Calculated properties

Within HSE, Se substituting for O (site 8 of 9) in CaGeO3 wollastonite in P-1 (1 in 18) is found to have a substitution energy E_sub of 3.79 eV.
A Cd-on-Co substitution (CdCo) in CoTa2 in I4/mcm (sublattice concentration 1/8) was studied in GGA-PBEsol, where its substitution energy E_sub equals 2.92 eV.
Br substituting for Se in InSbSe2 in R-3m (1 in 14) was studied in HSE (remark: doubtful: it includes the strain energy of another functional's geometry), where its substitution energy E_sub equals 0.13 eV.
Within HSE, a Cd-on-Ga substitution (CdGa) (site 3 of 5) in Ga5P4Sb in Cm (sublattice concentration 1/15) (remark: doubtful: it includes the strain energy of another functional's geometry) is found to have a substitution energy E_sub of 1.08 eV.
A Ge-on-Sb substitution (GeSb) in ScNa2SbSe4 in P2/m (sublattice concentration 1/4) was studied in rVV10 (remark: doubtful: it includes the strain energy of another functional's geometry), where its substitution energy E_sub equals 0.40 eV.
Within SevenNet-0 (machine-learned potential), a Ti-on-Zr substitution (TiZr) (14-fold site) in Pt5Zr3 in P4/mmm (sublattice concentration 1/12) is found to have a substitution energy E_sub of 0.29 eV.
A Si-on-P substitution (SiP) in Mg3Rb2GeP4 in C222 (sublattice concentration 1/16) was studied in SevenNet-0 (machine-learned potential), where its substitution energy E_sub equals 1.86 eV.
Within optB88-vdW, a Sc-on-Pd substitution (ScPd) (site 1 of 2) in TiAl3-type Pd3Ta (sublattice concentration 1/27) (remark: doubtful: it includes the strain energy of another functional's geometry) is found to have a substitution energy E_sub of 0.44 eV.
A Pb-on-In substitution (PbIn) (next to 6 Cu and 6 In) in InCu in C2/m (sublattice concentration 1/15) was studied in GGA-PBEsol, where its substitution energy E_sub equals 0.84 eV.
Within SOGGA, a Na-on-Sr substitution (NaSr) in ZnCa2SrN in Pmmm (sublattice concentration 1/6) (remark: doubtful: it includes the strain energy of another functional's geometry) is found to have a substitution energy E_sub of 0.99 eV.
Within r²SCAN, Sn substituting for As in CuGa2AsSe2 in I-4m2 (1 in 9) is found to have a substitution energy E_sub of 1.72 eV.
A Sb-on-Te substitution (SbTe) in a sheet of Li2TeI6 (sublattice concentration 1/7) was studied in HSE (remark: doubtful: it includes the strain energy of another functional's geometry), where its substitution energy E_sub equals -0.39 eV.